When rhombohedral Al$_{2}$B$_{2}$EuO$_{7}$ (R$\bar{3}$c, no. 167) is calculated with PBE+U, the volume is 14 Å³/atom.
We ran PET-OMat-S (machine-learned potential) on monoclinic GeO$_{6}$Si$_{2}$ (C2, no. 5) (+1% (001) biaxial strain) and found that its volume is 14 Å³/atom.
When Ti4VCN4 (R3m) (+1% uniaxial strain along [0001]) is calculated with GFN1-xTB (tight binding), the volume is 9 Å³/atom.
We ran EAM (force field) on monoclinic Fe$_{7}$Ni (C2/m, no. 12) (+1.6% [100] uniaxial strain) and found that its volume is 12 Å³/atom.
We ran DFT (PBE) on cubic AlMoNiW (F$\bar{4}$3m, no. 216) and found that its volume is 15 Å³/atom.
We ran PET-MAD-S 1.6 (machine-learned potential) on TiTaNb2N4 (P3m1) (-3% biaxial strain in the (0001) plane) and found that its volume is 10 Å³/atom.
We ran Stillinger-Weber (force field) on monoclinic Cd$_{6}$SeTe$_{6}$Zn (Cm, no. 8) and found that its volume is 32 Å³/atom.
We ran SevenNet-0 (machine-learned potential) on rhombohedral LaSm (R$\bar{3}$m, no. 166) and found that its volume is 36 Å³/atom.